Sn₂GeSiO₈ in P2/m, +2.25% biaxial strain in the (001) plane, other dimensions held
functional: rigid-ion Morse (force field)
ΔE vs. the undeformed cell: 18.07 meV/atom
half-trace of the in-plane stress tensor (compression negative): 11.79 GPa

H2Sb2HfO6 in P-3m1, at 1.5 GPa
functional: HSE06@PBE
computed energy gap: 4.82 eV

HfZrO4 in P-4m2, +2% uniaxial strain along [001]
functional: HSE06@PBE
computed Eg (direct): 6.390 eV

AlIn₃P₂As₂ in Pmm2
functional: LAK
atomic volume: 26.6 Å³ per atom